Computed values

BLYP predicts that Ca2 Zn3 (Immm) has a computed band gap of 0.00 eV.
LDA gives Cd2 O8 Zr3 (C2/m) an energy of formation of -2.95 eV/atom.
HSE06 predicts that CaAgRhH6 (F-43m) (-0.75% uniaxial strain along [001]) has a computed smallest direct gap of 4.642 eV.
SOGGA predicts that Ag1 Ca1 K1 S1 Se1 (P$\bar{1}$) has a mean electron mass of 0.65 m_e.
HSE06+BSE gives GaAl2BN4 (I-4) (at 9 GPa) a refractive index at 589 nm with excitons of 2.250.
In the lab, ZnSe (F-43m) shows a band gap of 2.82 eV. vdW-DF3-opt2 predicts that ZnSe (zinc selenide) has a computed band gap of 1.08 eV.
HSE06 predicts that V4 W1 Zr1 (F$\bar{4}$3m) has an energy of formation of 0.00 eV/atom.
r2SCAN+rVV10 predicts that Br6 Ca2 In1 Na1 (R3) has an energy of formation of -2.04 eV/atom.